We ran PBEsol on orthorhombic CoPd7Pt (Imm2) and found that its electronic density of states near the Fermi level (within about 0.4 eV) is 1.374 states/eV per atom, its spin polarisation near the Fermi level is -35.71 % and its maximum atom-resolved spin moment is 2.166 Bohr magnetons.
We ran PBEsol on monoclinic PtNiCu6 (C2/m) and found that its electronic density of states near the Fermi level (within about 0.4 eV) is 0.542 states/eV per atom.
We ran rev-vdW-DF2 on a neutral I-on-Te antisite (site 3 of 7) in As5Te7I (P1) (26-atom cell, from the pure elements) and found that its formation energy E_f is -0.04 eV.
In the lab, bulk As2SSe2 (amorphous) shows an optical gap of 1.62 eV (298 K, photon energy where absorption coefficient is about 8 cm-1, optical transmission). When a sheet of rhombohedral As2SSe2 (R-3m) (layer number N = 1) is calculated with TM, the computed energy band gap is 0.85 eV.
When a Sr_{i}^0 center in hexagonal SrNi2Ge (P63/mmc) (supercell size: 32 atoms) is calculated with OFR2, the electronic density of states near the Fermi level (within about 0.4 eV) is 0.647 states/eV per atom.
We ran HSE06 on a Cu_{Ag}^0 center in cubic AgCu4In (F-43m) (24-atom host supercell, chemical potentials taken from the elemental phases) (remark: doubtful: it includes the strain energy of another functional's geometry) and found that its formation energy E_f is 0.17 eV.
We ran PBEsol on a Sn_{i}^0 center in tetragonal Ba2LaPd4Sn3 (P-4m2) (30-atom host supercell, chemical potentials taken from the elemental phases) and found that its formation energy E_f is 1.02 eV.
We ran r²SCAN+rVV10 on a Zn_{Al}^0 center in tetragonal ZnAl (P4/nmm) (in the zinc-rich limit, using a cell of 32 atoms) and found that its formation energy E_f is 0.17 eV.
When a neutral Cr-on-Sb antisite in CrPt6Sb (P4/mmm) (32-atom cell) is calculated with PBEsol, the electronic density of states near the Fermi level (within about 0.4 eV) is 1.002 states/eV per atom, the spin polarisation near the Fermi level is 50.97 %, the cell spin magnetic moment is 15.77 Bohr magnetons and the maximum atom-resolved spin moment is 3.007 Bohr magnetons.
We ran r²SCAN on S substituting for Te (site 2 of 2) in BaAg2Te2 (Pnma) (1 in 16) and found that its lattice constant a is 10.96 Å, its unit-cell parameter b is 4.608 Å, its unit-cell parameter c is 11.88 Å, its average bond length at the dopant site (4 nearest neighbors) is 2.667 Å and its relative variation of the volume per atom is -1.213 %.
When the hexagonal Sc3Rh2PdGa3 (10-10) surface (P-62m) (12.4-Å-thick slab) is calculated with optB88-vdW (remark: doubtful: it includes the strain energy of another functional's geometry), the surface energy σ is 1.75 J/m².
We ran r²SCAN on tetragonal Mg4Pd5Cu (P4/mmm) and found that its lattice constant a is 3.171 Å, its unit-cell parameter c is 15.04 Å, its mass per unit volume is 7.607 g cm⁻³, its average nearest-neighbor distance ⟨d_NN⟩ is 2.687 Å and its minimum nearest-neighbour distance is 2.635 Å.
When a (001) film of Sr2SbBr (approximately 10 Å thick, {100} in cubic notation, with phosphorus replacing the outermost antimony) is calculated with MS-B86bl, the E_vac − E_CBM is 1.80 eV.
We ran r²SCAN on rhombohedral In3Ga4P7 (R3m) and found that its lattice constant a is 3.990 Å and its unit-cell parameter c is 68.78 Å.
We ran mBEEF on the (11-20) surface of Rb4BeP2 (R-3m) (14.4 Å film) and found that its E_vac − E_CBM is 1.96 eV.
We ran HSE06 on the rhombohedral HfTa2Nb2 (10-11) surface (R-3m) (11.7-Å-thick slab) and found that its workfunction is 3.66 eV.